* orthorhombic iridium platinum silicide IrPtSi2 in Pmn21, No. 31: MS2 mean density of states in a window of roughly ±0.4 eV centred on E_F 0.142 states/eV per atom